First-principles data

Al substituting for Hf paired with an O vacancy at the 180° domain wall on (010) in polar orthorhombic (Pca2₁) HfO2, same sign of tetragonal distortion in both domains, no polar-layer offset, defect of charge +1 at fractional coordinates (0, 0, 0) and (-0.25, -0.25, -0.25) of the paraelectric parent, 3-coordinated oxygen site, wall area 53 Å² per defect
functional: HSE06 on r2SCAN+rVV10 geometries
remark: not checked against measurements; the defect partly reverses its neighbours; uncorrected for its images' field, which can attract the wall
absolute energy difference between the two domains: 0.606 eV

Al substituting for Hf paired with an O vacancy at the 180° domain wall on (100) in polar orthorhombic (Pca2₁) Hf0.5Zr0.5O2, tetragonal displacement pattern reversed, zero shift between polar layers, layered cation ordering alternating along the c axis, defect pair with q = +1 at (0, 0, 0) and (0.25, -0.25, -0.25) in nonpolar parent coordinates, O site of coordination number 3, areal pair density 1/(51 Å²) on the wall
functional: LDA on r2SCAN+rVV10 geometries
remark: not checked against measurements; the defect partly reverses its neighbours; the defect changes its form as the wall passes; uncorrected for its images' field, which can attract the wall
absolute energy difference between the two domains: 0.471 eV

silicon substituted on the hafnium site at the 180° domain wall on (010) in ferroelectric Pca2_1 Hf0.5Zr0.5O2, with the tetragonal pattern kept and the polar layers in register, cations ordered in planes that alternate along c, at +1% biaxial strain across the polar axis, charge 0, defect at (0, 0, 0) of the non-polar parent's cell, one defect per 53 Å² of wall
functional: PBEsol on r2SCAN+rVV10 geometries
remark: not checked against measurements; the defect partly reverses its neighbours
absolute energy difference between the two domains: 0.001 eV

silicon substituted on the hafnium site at the 180° domain wall on (010) in ferroelectric Pca2_1 HfO2, with the tetragonal pattern kept and the polar layers in register, at -1% biaxial strain across the polar axis, charge 0, defect at (0, 0, 0) of the non-polar parent's cell, one defect per 53 Å² of wall
functional: r2SCAN+rVV10
remark: not checked against measurements
absolute energy difference between the two domains: 0.000 eV

La in place of Hf paired with a vacancy of O at the 180° domain wall on (100) in polar orthorhombic (Pca21) HfO2, with the tetragonal pattern reversed and the polar layers in register, charge +1, defect at (0, 0, 0) and (-0.25, -0.25, -0.25) of the non-polar parent's cell, 3-fold O site, one defect per 51 Å² of wall
functional: HSE06 on r2SCAN+rVV10 geometries
remark: not checked against measurements; the defect changes its form as the wall passes; uncorrected for its images' field, which can attract the wall
absolute energy difference between the two domains: 1.500 eV

Y substituting for Zr paired with an O vacancy at the 180° domain wall on (100) in polar orthorhombic (Pca2₁) ZrO2, same sign of tetragonal distortion in both domains, no polar-layer offset, defect of charge +1 at fractional coordinates (0, 0, 0) and (0.25, -0.25, 0.25) of the paraelectric parent, 3-coordinated oxygen site, wall area 51 Å² per defect
functional: LDA on r2SCAN+rVV10 geometries
remark: not checked against measurements; the defect changes its form as the wall passes; uncorrected for its images' field, which can attract the wall
absolute energy difference between the two domains: 0.135 eV

La substituting for Hf paired with an O vacancy at the 180° domain wall on (100) in polar orthorhombic (Pca2₁) Hf0.5Zr0.5O2, tetragonal displacement pattern kept, polar layers unshifted, cations ordered on alternate (001) planes, +1 charge state, defect at (x, y, z) = (0, 0, 0) and (0.25, -0.25, 0.25) of the nonpolar parent cell, 3-fold O site, areal defect density 1/(51 Å²) on the wall
functional: r2SCAN on r2SCAN+rVV10 geometries
remark: not checked against measurements; the defect changes its form as the wall passes; the defect's form is only metastable; uncorrected for its images' field, which can attract the wall
absolute energy difference between the two domains: 0.453 eV

Y in place of Hf paired with a vacancy of O at the 180° domain wall on (100) in polar orthorhombic (Pca21) HfO2, with the tetragonal pattern reversed and the polar layers in register, charge +1, defect at (0, 0, 0) and (0.25, -0.25, 0.25) of the non-polar parent's cell, 3-fold O site, one defect per 51 Å² of wall
functional: LDA on r2SCAN+rVV10 geometries
remark: not checked against measurements; the defect changes its form as the wall passes; uncorrected for its images' field, which can attract the wall
absolute energy difference between the two domains: 0.015 eV

zirconium substituted on the hafnium site at the 180° domain wall on (100) in ferroelectric Pca2_1 Hf0.5Zr0.5O2, tetragonal pattern preserved, polar layers aligned, layered cation ordering alternating along c, charge state 0, defect at (0, 0, 0) in the nonpolar parent cell, one defect per 51 Å² of wall area
functional: LDA on r2SCAN+rVV10 geometries
remark: not checked against measurements
absolute energy difference between the two domains: 0.002 eV

a vacancy of O at the 180° domain wall on (100) in polar orthorhombic (Pca21) ZrO2, with the tetragonal pattern kept and the polar layers in register, charge 0, defect at (0.25, 0.75, 0.25) of the non-polar parent's cell, 3-fold O site, one defect per 51 Å² of wall
functional: LDA on r2SCAN+rVV10 geometries
remark: not checked against measurements
absolute energy difference between the two domains: 0.001 eV

polar orthorhombic Pca2₁ HfO2 with an O vacancy at the 180° domain wall on (100), 4-coordinate O site, defect at (0.25, 0.25, 0.25) of the nonpolar prototype cell, charge state +2, one per 51 Å² of a wall that preserves the tetragonal pattern and polar-layer registry
functional: HSE06 on r2SCAN+rVV10 geometries
remark: not checked against measurements; uncorrected for its images' field, which can attract the wall
absolute energy difference between the two domains: 0.017 eV

Y in place of Hf paired with a vacancy of O at the 180° domain wall on (100) in polar orthorhombic (Pca21) Hf0.5Zr0.5O2, with the tetragonal pattern kept and the polar layers in register, cations ordered in planes that alternate along c, charge +1, defect at (0, 0, 0) and (0.25, -0.25, -0.25) of the non-polar parent's cell, 3-fold O site, one defect per 51 Å² of wall
functional: LDA on r2SCAN+rVV10 geometries
remark: not checked against measurements; uncorrected for its images' field, which can attract the wall
absolute energy difference between the two domains: 0.231 eV